Computed values

Calculations on In-for-Zr substitution in amorphous Zr41Si11N48 (unweighted average over sites) with PBEsol on r2SCAN geometries (remark: not checked against measurements; a learned potential made the glass; other atoms move most in some hops; sites were chosen for an easy hop of the host's atom) yield an activation barrier for a jump into an adjacent vacant Zr site of 0.69 eV.